r²SCAN predicts that ThNTe (space group P4/nmm) has a mean atomic volume of 23.8 A^3/atom.